CdInGaSe2Te2 [No. 5] (uniaxial strain ∥ [001]: +2.4%) was studied in r2SCAN+SOC, where its volume equals 31.7 Å³ per atom.